Crystal & Symmetry & Theory & Result \\
\hline
F4 K1 Na1 Pd1 & #42 & PBE & density 3.468 g/cm³; mean distance to the nearest neighbour 2.194 Å; lattice constant a 6.131 Å; lattice constant b 6.147 Å; lattice constant c 12.43 Å; mean distance from the Pd site to its 6 nearest neighbours 2.148 Å \\
Al2 As1 Sb1 & #115 & LDA & density 4.080 g/cm³; mean distance to the nearest neighbour 2.539 Å; lattice constant a 4.169 Å; lattice constant c 17.61 Å; mean distance from the Al site to its 4 nearest neighbours 2.551 Å \\
C3 Mo1 Nb1 Ta1 & #156 & r2SCAN & density 10.28 g/cm³; mean distance to the nearest neighbour 2.212 Å; lattice constant a 3.139 Å; lattice constant c 7.684 Å; mean distance from the Mo site to its 6 nearest neighbours 2.205 Å \\
C1 O8 Si3 & #156 & PBEsol & density 2.047 g/cm³; mean distance to the nearest neighbour 1.500 Å; lattice constant a 5.040 Å; lattice constant c 8.267 Å; mean distance from the C site to its 4 nearest neighbours 1.390 Å \\